Calculated properties

When YAgSe2 [C2/m] is calculated with GGA-PBEsol, the static relative permittivity is 15.

We ran GGA-PBEsol on ZnNaAsO₄ [I4̄, tetragonal] (+1% [100] uniaxial strain) and found that its static relative permittivity is 7.

We ran r2SCAN+D3(BJ)-ATM on elpasolite AlLiK₂H₆ and found that its static relative permittivity is 9.

We ran GGA-PBEsol on Al₂InScN₄ [P2/m, monoclinic] and found that its static relative permittivity is 33.

When Ga₄CdZnO₈ [C2/m, monoclinic] (sheared by +1.2% between the [001] and [010] axes) is calculated with r²SCAN, the static relative permittivity is 12.

When Ta₂Ca₃O₈ [C2/m, monoclinic] is calculated with r²SCAN, the static relative permittivity is 16.

We ran r²SCAN on TiLiNaTeO₆ [R3, rhombohedral] and found that its static relative permittivity is 12.

We ran r²SCAN on In₂NaI₃ [Immm, orthorhombic] and found that its static relative permittivity is 20.

We ran GGA-PBEsol on CaLi₂I₄ [C2/m, monoclinic] and found that its static relative permittivity is 6.

We ran r²SCAN on BeO₂ [Pa3̄, cubic] and found that its static relative permittivity is 15.

We ran GGA-PBEsol on BiCaBaSbO₆ [R3, rhombohedral] and found that its static relative permittivity is 24.

When Al₂ZnSe₂S₂ [P2, monoclinic] is calculated with GGA-PBEsol, the static relative permittivity is 9.

We ran r²SCAN on SrThBr6 [R-3] (+1% biaxial strain in the (0001) plane) and found that its static relative permittivity is 7.

We ran r²SCAN on MgCa₂S₃ [Cc, monoclinic] and found that its static relative permittivity is 6.

When Sc2MgO4 [R3m] is calculated with GGA-PBEsol, the static relative permittivity is 20.

We ran r2SCAN+D3(BJ) on NbInO₄ [Cmcm, orthorhombic] and found that its static relative permittivity is 8.

When LiICl₂ [P6₃/mmc, hexagonal] is calculated with r²SCAN (remark: doubtful), the static relative permittivity is 14.

We ran BLYP+D4 on Be2Zn2STe3 [Pmm2] and found that its static relative permittivity is 10.

When Zn₃Cd₃S₅Se [P3m1, trigonal] is calculated with GGA-PBEsol (remark: doubtful), the static relative permittivity is 10.

When CsO [Cmce, orthorhombic] is calculated with r²SCAN, the static relative permittivity is 9.

We ran GGA-PBEsol on Cd3PCl3 [Pm] (remark: doubtful) and found that its static relative permittivity is 8.

When LaC₃O₆H₃ [R3m, rhombohedral] is calculated with GGA-PBEsol, the static relative permittivity is 8.

When ilmenite-type TiMgO₃ (-3.6% [11̄00] uniaxial strain) is calculated with GGA-PBEsol, the static relative permittivity is 18. In the lab, unstrained TiMgO3 (R-3) shows a static permittivity of 16 (ceramic, at 1 MHz).

When Au₂HPS₄ [P1, triclinic] ((001) biaxial strain, ε∥ = +3%, ε⊥ = 0) is calculated with GGA-PBEsol, the static relative permittivity is 7.